Computed values

## MgPdAuSn [F4̄3m, cubic]
DFT (r2SCAN) results
4d-projected electron count per Pd site in the occupied bands: 9.6
occupied Pd 4d band centre relative to E_F: -3.17 eV
5d-projected electron count per Au site in the occupied bands: 9.7
occupied Au 5d band centre relative to E_F: -5.47 eV
5s-projected electron count per Sn site in the occupied bands: 1.6
occupied Sn 5s band centre relative to E_F: -8.02 eV

## LaMgCu₂ [Pmmn, orthorhombic]
DFT (r2SCAN) results
electronic density of states at the Fermi level N(E_F): 0.74 per eV per atom